Computed values

r²SCAN molecular dynamics predicts that one impact of a neutral 25 eV Ar atom on hydroxylated monoclinic HfO2(-111), with 2.3 terminal OH and 2.3 bridging OH per nm², after 4.6 exchanges per nm² of OH for Cl (incident along the normal, aimed at a point 0.1 Å from the highest Hf atom, on a line that passes 1.97 Å from Cl 1.2 Å above the top and 0.10 Å from Hf 0.3 Å below the top, slab at 0 K) (remark: the total energy wasn't well conserved; one trajectory, not a mean) has a maximum E_recoil over all O atoms of the slab of 0.97 eV, a maximum E_recoil over all Hf atoms of the slab of 9.17 eV and a maximum E_recoil over all Cl atoms of the slab of 1.72 eV.